| compound | system | functional | remark | initial-state In 1s binding-energy shift (relative to its element's mean in the defect-free film) [eV] | initial-state In 1s binding-energy shift (relative to the same atom without the defect) [eV] |
|---|---|---|---|---|---|
| amorphous InGaZnO4 of low density (4.75 g/cm³) | In atom (neighbours O at 1.99, 2.05, 2.09 and 2.11 Å; nearest metal In at 3.21 Å; 3.85 Å from the defect) at interstitial H (charge +1; as a hydroxyl; nearest metals Ga at 2.4 Å, In at 2.7 Å, Ga at 3.3 Å, Zn at 3.5 Å and Ga at 3.7 Å) | r²SCAN | not checked against measurements; a learned potential made the glass; without the cell's charged background, about 0.2 eV higher per unit of positive charge; with the core hole its sign may differ | 0.16 | 0.55 |